According to r2SCAN+rVV10, a tetragonal P42/nmc HfO2 (100) film sandwiched between Rh(110) electrodes under short-circuit conditions (8 cation planes thick, clamped to the polar phase's lattice, pseudocubic indices, fourfold axis in the plane along the polar phase's long axis, fcc Rh strained to fit the film, abrupt single-domain model, at the narrower of its two interfaces) (remark: not checked against measurements; the film reconstructed here) has an areal density of O(film)–Rh(electrode) contacts of 7.6 per nm², a shortest O(film)–Rh(electrode) distance of 2.00 angstrom, a ⟨d⟩ of O(film)–Rh(electrode) contacts of 2.04 angstrom, an areal density of Hf(film)–Rh(electrode) contacts of 17.8 per nm², a shortest Hf(film)–Rh(electrode) distance of 2.72 angstrom and a ⟨d⟩ of Hf(film)–Rh(electrode) contacts of 3.24 angstrom.